C2Ge5Si3 in R3m (under biaxial strain of +3% in the (0001) plane) was studied in DFT-PBEsol, where its atomic volume equals 18.1 A^3/atom.
Within vdW-DF-C09, tetragonal WO3 in P4/ncc is found to have a frequency of the lowest Γ-point optical mode (negative values denote imaginary frequencies) of -63.11 1/cm.